Task: estimate the RPBE on rescaled r2SCAN geometries result for the He–vacancy complex in molybdenum (space group No. 229) (remark: not checked against measurements).
Answer: log₁₀ c$_v$ for 50% He trapping at 100 °C (c$_v$ in vacancies per host atom) -49.3, log₁₀ c$_v$ for 50% He trapping at 400 °C (c$_v$ in vacancies per host atom) -27.1 and log₁₀ c$_v$ for 50% He trapping at 800 °C (c$_v$ in vacancies per host atom) -16.8

Q: What does r2SCAN give for the V_Al–He complex in copper dialuminide (space group No. 140) (remark: not checked against measurements)?
A: The log₁₀ c$_v$ for 50% He trapping at 100 °C (c$_v$ in vacancies per host atom) is -19.3, the log₁₀ c$_v$ for 50% He trapping at 400 °C (c$_v$ in vacancies per host atom) is -10.9 and the log₁₀ c$_v$ for 50% He trapping at 800 °C (c$_v$ in vacancies per host atom) is -7.1.